Zr2GaSb3 (P-4m2, no. 115), Sn(Ga), 1/4 substitution
functional: GAM
ΔE_sub: 0.63 eV